Simulation summary

Crystal	Space group	Functional	Total magnetic moment [μB per formula unit]	Magnetization [T]
Rb4CmF10	P-1	r2SCAN	4	0.16